DFT results

Calculations on H2 adsorbed on a full inhibitor layer of 1,2,4-triazole (bound by triazole + OH* → C2H2N3* + H2O; 2.7 per nm²) on a-Al2O3 slab with 7.2 surface OH per nm² (cell footprint 1.11 nm²) with HSE06-D3(BJ)//r2SCAN+rVV10 (remark: r2SCAN+rVV10 missed its lab check on layers' densities and losses; one patch of a glass that a learned potential made; the slab has a lower form) yield an adsorption energy of the intact molecule, negative when bound of -0.07 eV.
With rev-vdW-DF2//r2SCAN+rVV10, we obtain for HfI4 adsorbed on a full inhibitor layer of (dimethylamino)trimethylsilane (bound by SiMe3(NMe2) + H* → SiC3H9* + C2H7N; 2.8 per nm²), less one molecule per cell, on amorphous SiO2 with 4.1 OH per nm² (1.45 nm² cell) (remark: not checked against measurements; one patch of a glass that a learned potential made; the slab has a lower form) an adsorption energy of the intact molecule, negative when bound of -0.48 eV.
With r2SCAN+rVV10, we obtain for MoCl5 adsorbed on a full inhibitor layer of bis(dimethylamino)dimethylsilane (bound by SiMe2(NMe2)2 + 2 H* → SiC4H13N* + C2H7N; 2.0 per nm²) on amorphous WO3 with an OH density of 4.1 nm⁻², as a model of native W oxide (cell footprint 1.46 nm²) (remark: not checked against measurements; one patch of a glass that a learned potential made; other bonds change too) an adsorption energy of the intact molecule, negative when bound of -0.68 eV.
Calculations on HfCl4 adsorbed on a full inhibitor layer of bis(dimethylamino)dimethylsilane (bound by SiMe2(NMe2)2 + H* → SiC4H12N* + C2H7N; 2.0 per nm²) on β-phase Si3N4(0001) covered by 6.0 OH and 6.0 NH per nm² (cell footprint 1.50 nm²) with optB88-vdW//r2SCAN+rVV10 (remark: not checked against measurements; the slab has a lower form) yield an adsorption energy of the intact molecule, negative when bound of -0.87 eV.